Simulation summary

compound & symmetry & method & result \\
\hline
Sc$_3$SeO$_2$ & Immm & DFT (r2SCAN) & ρ 4.770 g/cm^3; average nearest-neighbour interatomic distance 2.260 angstrom; cell length a 3.326 angstrom; unit-cell edge length b 5.079 angstrom; c 10.13 angstrom; average distance from the O site to its 6 nearest neighbors 2.358 angstrom \\
HgI3 & C2 & DFT (PBEsol) & ρ 5.723 g/cm^3; average nearest-neighbour interatomic distance 2.822 angstrom; cell length a 12.80 angstrom; unit-cell edge length b 6.683 angstrom; β angle of the conventional unit cell 120.9 degrees; average distance from the I site to its 2 nearest neighbors 2.845 angstrom \\
NiRuW$_2$ & I4/mmm & DFT (r2SCAN) & ρ 15.74 g/cm^3; average nearest-neighbour interatomic distance 2.698 angstrom; cell length a 3.820 angstrom; c 7.623 angstrom; average distance from the Ni site to its 12 nearest neighbors 2.699 angstrom \\
Al$_4$CuIr$_3$ & P4/mmm & DFT (r2SCAN) & ρ 11.69 g/cm^3; average nearest-neighbour interatomic distance 2.580 angstrom; cell length a 2.971 angstrom; c 12.04 angstrom; average distance from the Ir site to its 8 nearest neighbors 2.593 angstrom \\
CaInScSe$_3$ & Cmcm & DFT (PBEsol) & ρ 4.636 g/cm^3; average nearest-neighbour interatomic distance 2.745 angstrom; cell length a 3.886 angstrom; unit-cell edge length b 14.25 angstrom; c 11.30 angstrom; average distance from the Ca site to its 4 nearest neighbors 2.821 angstrom \\
Al$_2$TiInSb$_4$ & I-4 & DFT (r2SCAN) & ρ 4.631 g/cm^3; average nearest-neighbour interatomic distance 2.706 angstrom; cell length a 6.392 angstrom; c 12.35 angstrom; average distance from the Ti site to its 4 nearest neighbors 2.745 angstrom \\
PdCd$_3$ & I4/mmm & DFT (r2SCAN) & ρ 9.935 g/cm^3; average nearest-neighbour interatomic distance 2.923 angstrom; cell length a 4.134 angstrom; c 8.678 angstrom; average distance from the Cd site to its 12 nearest neighbors 2.972 angstrom \\
HfTi4VN6 & P4/mmm & DFT (r2SCAN) & ρ 7.144 g/cm^3; average nearest-neighbour interatomic distance 2.081 angstrom; cell length a 3.026 angstrom; c 12.81 angstrom; average distance from the V site to its 6 nearest neighbors 2.116 angstrom \\